{"compound": "AuTiF5", "space_group": "C2", "method": "DFT-r2SCAN", "formation energy [eV per atom]": -2.72}
{"compound": "intermetallic GdMgPd2", "space_group": "Fm-3m", "system": "compare: mixture", "method": "RPBE against the same mixture", "energy in RPBE above the mixture of its competing phases [meV per atom]": 36}